{"compound": "tellurite (O₂Te)", "system": "(106) surface, outermost layer O (out of TeO), subsurface TeO (out of O2Te), O, O (out of O2Te), Te (out of TeO) and TeO", "method": "r²SCAN+rVV10", "surface energy σ [J/m²]": 0.34}
{"compound": "Ni₂Si₂Zr", "space_group": "No. 139", "system": "(103) surface, outermost layer Ni, subsurface Si", "method": "r2SCAN", "surface energy σ [J/m²]": 1.81}
{"compound": "In₅La₉Ru₄", "space_group": "No. 139", "system": "(110) surface, outermost layer In, subsurface 2 Ru", "method": "r2SCAN", "surface energy σ [J/m²]": 0.95}
{"compound": "orthorhombic O₃W", "space_group": "No. 60", "system": "(101) surface, outermost layer 0.5 W (out of WO), subsurface W₀.₅O (out of WO), 2 O, 2 O, WO, WO and 2 O", "method": "r2SCAN", "surface energy σ [J/m²]": 0.67}
{"compound": "rutile-like C₄CoN₆", "system": "(010) surface, outermost layer N, subsurface 2 C", "method": "r2SCAN", "surface energy σ [J/m²]": 0.17}
{"compound": "Nb₆O", "space_group": "No. 12", "system": "(110) surface, outermost layer a half-occupied layer of O, subsurface Nb", "method": "r2SCAN", "surface energy σ [J/m²]": 2.41}
{"compound": "KOH·4H₂O", "space_group": "No. 14", "system": "(100) surface, outermost layer H, subsurface OH₂", "method": "r²SCAN+rVV10", "surface energy σ [J/m²]": 0.31}
{"compound": "Ba3FeIr2O9", "space_group": "P63/mmc", "system": "(10-10) surface, ending in half a plane of Ba2Fe2 over O", "method": "r2SCAN", "surface energy σ [J/m²]": 0.96}
{"compound": "NTi₂Zn", "space_group": "No. 194", "system": "(10-10) surface, outermost layer a half-occupied layer of N, subsurface Ti₂Zn", "method": "r2SCAN", "surface energy σ [J/m²]": 2.17}
{"compound": "cubic CZr", "system": "(110) surface, outermost layer CZr, subsurface CZr", "method": "r2SCAN", "surface energy σ [J/m²]": 3.46, "lab value": "CZr (Fm-3m): mean surface energy 0.9 J/m²"}
{"compound": "Bi₂O₆Se", "space_group": "No. 68", "system": "(011) surface, outermost layer O, subsurface Bi", "method": "r2SCAN", "surface energy σ [J/m²]": 0.26}
{"compound": "CoB", "space_group": "Pnma", "system": "(001) surface, ending in CoB over CoB", "method": "r2SCAN", "surface energy σ [J/m²]": 3.23}
{"compound": "Cu₂MgSiTe₄", "space_group": "No. 121", "system": "(110) surface, outermost layer a half-occupied layer of Cu, subsurface Te", "method": "r²SCAN+rVV10", "surface energy σ [J/m²]": 0.68}
{"compound": "CuRhS₄Si", "space_group": "No. 74", "system": "(101) surface, outermost layer a half-occupied layer of Si, subsurface Cu", "method": "r2SCAN", "surface energy σ [J/m²]": 0.92}
{"compound": "Rb2PaF7", "space_group": "C2/c", "system": "(10-1) surface, ending in F over Rb", "method": "r2SCAN", "surface energy σ [J/m²]": 0.23}
{"compound": "CoFeGaTa", "space_group": "No. 216", "system": "(110) surface, outermost layer CoFeGaTa, subsurface CoFeGaTa", "method": "r2SCAN", "surface energy σ [J/m²]": 2.33}
{"compound": "O₆Sr₂TaZr", "space_group": "No. 12", "system": "(001) surface, outermost layer a half-occupied layer of Zr, subsurface O", "method": "r2SCAN", "surface energy σ [J/m²]": 1.43}
{"compound": "F₆HfV", "space_group": "No. 12", "system": "(100) surface, outermost layer a half-occupied layer of F, subsurface 2 F and HfV", "method": "r²SCAN+U", "surface energy σ [J/m²]": 0.47}
{"compound": "GaLaS₄Sr", "space_group": "No. 11", "system": "(011) surface, outermost layer S, subsurface Sr", "method": "r²SCAN+rVV10", "surface energy σ [J/m²]": 0.51}
{"compound": "grossite Al₄CaO₇", "system": "(100) surface, outermost layer a half-occupied layer of CaO, subsurface AlO₂", "method": "r2SCAN", "surface energy σ [J/m²]": 1.29}
{"compound": "O₇Si₂Tb₂", "space_group": "No. 2", "system": "(010) surface, outermost layer O (out of 3 O), subsurface O, 2 O (out of 3 O) and Si", "method": "r2SCAN", "surface energy σ [J/m²]": 0.95}
{"compound": "Al₃Dy", "space_group": "No. 166", "system": "(10-11) surface, outermost layer a half-occupied layer of DyAl, subsurface Dy", "method": "r2SCAN", "surface energy σ [J/m²]": 1.31}
{"compound": "Co₂Ge₄InY₄", "space_group": "No. 12", "system": "(100) surface, outermost layer a half-occupied layer of In, subsurface Ge", "method": "r2SCAN", "surface energy σ [J/m²]": 1.19}
{"compound": "Gd₅In₃O", "space_group": "No. 140", "system": "(102) surface, outermost layer Gd, subsurface In", "method": "r2SCAN", "surface energy σ [J/m²]": 1.00}